Q: What does r²SCAN give for F incorporated on the O sublattice (FO) (site 1 of 2) in trigonal NaO [No. 157] (1 in 18) (remark: doubtful)?
A: The largest spin moment on one atom is 0.731 μB.